Formula	System	Functional	Remark	Segregation energy relative to an interstitial site in bulk TiN (negative = favourable) [eV]
interstitial Cu at the Σ5 (210)[001] symmetric tilt grain boundary in rock-salt TiN	solute in its most stable interstitial site, area per solute 0.80 nm²	r2SCAN	not checked against measurements	-6.92